Computed values

Cu2 S3 Se1 Si1 Zn1 (Cm) / r2SCAN / a-axis lattice constant: 7.520 Å / b-axis length: 7.457 Å / c-axis length: 6.494 Å
Ir2Al3 (P-3m1), neutral Al-on-Ir antisite, 45-atom cell / r2SCAN / average outward movement of the atoms coordinating the defect site: 0.072 Å / largest atomic shift in the host crystal: 0.227 Å
B2 CaHg, Ag atom occupying a Hg lattice site (Ag(Hg)), site fraction 1/16 / r2SCAN / a-axis lattice constant: 3.755 Å / mean dopant-site bond length (CN = 8): 3.247 Å / volumetric strain based on volume per atom: -0.373 %
Sr2Cu3O5 (Cmmm) / GAM / D(E) averaged from about 0.4 eV below to about 0.4 eV above E_F: 0.279 states/eV per atom
Cd2 In3 Mg1 Sc6 (C2/m) / PBEsol (remark: doubtful: the cell and its end members may not have kept one structure) / alloy formation enthalpy from the P4/mmm parent compounds MgSc2In and CdSc2In: 0.767 meV per atom
ordered Mg0.25Cd0.75Se0.25Te0.75 (P3m1), neutral antisite Te on the Cd sublattice (Te(Cd)) (next to 1 Se and 3 Te), relative to the pure elements, supercell of 32 atoms / PBEsol / energy of formation: 2.3 eV
Ir1 La2 Pd1(010) (Amm2), 7.9 Å thick film / PBEsol / surface energy per unit area: 1.2 J m-2
Nb2CP MAX phase, neutral vacancy on the Nb sublattice (V(Nb)), supercell of 32 atoms / rSCAN / D(E) averaged from about 0.4 eV below to about 0.4 eV above E_F: 0.274 states/eV per atom